| crystal | system | method | result |
|---|---|---|---|
| gaseous C5F10O | name: perfluoro(3-methyl-2-butanone) | ωB97X-D3(BJ) | smallest carbon-fluorine bond distance 1.329 Å; greatest internuclear distance among the carbon–fluorine bonds 1.368 Å; length of the shortest C-C bond 1.551 Å; maximum C-C bond length 1.561 Å; r(C–O) 1.193 Å |
| gaseous CH2FCHF2 | name: 1,1,2-trifluoroethane | ωB97X-D3(BJ) | smallest carbon-fluorine bond distance 1.364 Å; greatest internuclear distance among the carbon–fluorine bonds 1.381 Å; r(C–H) 1.093 Å; d(C–C) 1.515 Å |
| gaseous C2F5CH2OH | name: 2,2,3,3,3-pentafluoro-1-propanol | ωB97X-D3(BJ) | smallest carbon-fluorine bond distance 1.332 Å; greatest internuclear distance among the carbon–fluorine bonds 1.362 Å |
| gaseous n-C3F7I | name: heptafluoro-1-iodopropane | ωB97X-D3(BJ) | smallest carbon-fluorine bond distance 1.331 Å; greatest internuclear distance among the carbon–fluorine bonds 1.345 Å; C–C bond length 1.559 Å; r(C–I) 2.132 Å |
| gaseous n-C3F7⁻ | singlet, anion of: heptafluoropropyl radical | ωB97X-D3(BJ) | smallest carbon-fluorine bond distance 1.338 Å; greatest internuclear distance among the carbon–fluorine bonds 1.430 Å; length of the shortest C-C bond 1.524 Å; maximum C-C bond length 1.550 Å |
| gaseous C6F14 | name: perfluorohexane | ωB97X-D3(BJ) | smallest carbon-fluorine bond distance 1.336 Å; greatest internuclear distance among the carbon–fluorine bonds 1.349 Å; C–C bond length 1.564 Å |
| gaseous C2HF3 | name: trifluoroethylene | ωB97X-D3(BJ) | smallest carbon-fluorine bond distance 1.320 Å; greatest internuclear distance among the carbon–fluorine bonds 1.341 Å; r(C–H) 1.080 Å; d(C–C) 1.320 Å |
| gaseous c-C4H3F5 | name: 1,1,2,2,3-pentafluorocyclobutane | ωB97X-D3(BJ) | smallest carbon-fluorine bond distance 1.343 Å; greatest internuclear distance among the carbon–fluorine bonds 1.365 Å; length of the shortest C-C bond 1.532 Å; maximum C-C bond length 1.557 Å; smallest carbon-hydrogen bond distance 1.087 Å; greatest internuclear distance among the carbon–hydrogen bonds 1.092 Å |
| gaseous CF3COOH | name: trifluoroacetic acid | ωB97X-D3(BJ) | smallest carbon-fluorine bond distance 1.327 Å; greatest internuclear distance among the carbon–fluorine bonds 1.339 Å; d(C–C) 1.550 Å; smallest carbon-oxygen bond distance 1.193 Å; greatest internuclear distance among the carbon–oxygen bonds 1.334 Å; r(O–H) 0.969 Å |
| gaseous CHF2CF2⁻ | singlet, anion of: 1,1,2,2-tetrafluoroethyl radical | ωB97X-D3(BJ) | smallest carbon-fluorine bond distance 1.379 Å; greatest internuclear distance among the carbon–fluorine bonds 1.445 Å; d(C–C) 1.522 Å; r(C–H) 1.102 Å |
| gaseous Hhfac⁻ | doublet, anion of: hexafluoroacetylacetone (enol) | ωB97X-D3(BJ) | smallest carbon-fluorine bond distance 1.356 Å; greatest internuclear distance among the carbon–fluorine bonds 1.368 Å; length of the shortest C-C bond 1.394 Å; maximum C-C bond length 1.512 Å; smallest carbon-oxygen bond distance 1.293 Å; greatest internuclear distance among the carbon–oxygen bonds 1.362 Å |
| gaseous n-C4F9⁺ | singlet, cation of: nonafluorobutyl radical | ωB97X-D3(BJ) | smallest carbon-fluorine bond distance 1.242 Å; greatest internuclear distance among the carbon–fluorine bonds 1.392 Å; length of the shortest C-C bond 1.560 Å; maximum C-C bond length 1.574 Å |